Simulation summary

Crystal; Space group; Functional; Remark; E_f [eV atom⁻¹]; lab value
MoWO3; R3c; DFT-PBEsol; -; -1.73; -
NaGeP; P6_3mc; DFT-PBEsol; -; -0.29; -
K2PdCl4; P4/mmm; DFT-PBEsol; -; -1.42; formation enthalpy = -259 kcal/mol
C2HgN2Te2; P2_1/c; PET-MAD-S 1.6+D3(BJ) (machine-learned potential); doubtful: it relaxed to a cell whose proportions differ from the given one's by over 8%; 0.42; -